Simulation summary

Within HSE06, YTlSSe (P-6m2) is found to have a B0 of 44 GPa.